First-principles data

reaction dmap* → CH3N(CH3)CH2C(CH3)O* + H* on Al/Ni-terminated NiAl(110) precovered with 6.4 O per nm², 0.94 nm² cell, dmap: 1-dimethylamino-2-propoxide by RPBE//rev-vdW-DF2 (remark: not checked against measurements; the surface itself rearranges; the layer rearranges into a higher form than its reference, and a lower one may exist; the search may have missed a lower arrangement of the layer) → ΔE of reaction with adsorbates at infinite separation 0.99 eV
reaction (Cp)* → cyclo[CCHCHCHCH]* + H* on Co/Si-terminated CoSi(100) precovered with 15.4 Si per nm², A = 1.17 nm² by optB88-vdW//rev-vdW-DF2 (remark: not checked against measurements; the surface itself rearranges; the layer rearranges into a higher form than its reference, and a lower one may exist) → ΔE of reaction with adsorbates at infinite separation 0.22 eV